DFT results

a 3-atom Mn cluster on Cu(111), lowest flat-lying form
functional: r2SCAN+rVV10
min. d(Mn–Mn), intracluster: 2.74 angstrom
min. distance to a surface copper atom: 2.46 angstrom
total Bader charge of the cluster: 1.26 e
sum of the Hirshfeld spin moments of the cluster atoms: 4.6 μ_B
E_adh, frozen free-cluster reference (positive = bound): 6.51 eV

3-atom Mn cluster on single-layer hexagonal BN, most favorable stacked or standing-up configuration
functional: r2SCAN+rVV10
min. d(Mn–Mn), intracluster: 2.51 angstrom
min. distance to a surface nitrogen atom: 2.27 angstrom
total Bader charge of the cluster: 0.08 e
sum of the Hirshfeld spin moments of the cluster atoms: 5.1 μ_B
E_adh, frozen free-cluster reference (positive = bound): 0.49 eV

Mn_2 adsorbed on NH-for-N substituted TiN(111) (the next N layer fully replaced by NH), most stable flat-lying geometry
functional: r2SCAN+rVV10
remark: an idealized termination
min. d(Mn–Mn), intracluster: 2.84 angstrom
min. distance to a surface nitrogen atom: 2.11 angstrom
total Bader charge of the cluster: 1.49 e
sum of the Hirshfeld spin moments of the cluster atoms: 0.0 μ_B
E_adh, frozen free-cluster reference (positive = bound): 4.25 eV

Mn_6 cluster on 1L-WSe2, most favorable stacked or standing-up configuration
functional: r2SCAN+rVV10
remark: the program warned about an electronic state
min. d(Mn–Mn), intracluster: 2.55 angstrom
min. distance to a surface selenium atom: 2.61 angstrom
total Bader charge of the cluster: 1.45 e
sum of the Hirshfeld spin moments of the cluster atoms: 0.1 μ_B
E_adh, frozen free-cluster reference (positive = bound): 2.07 eV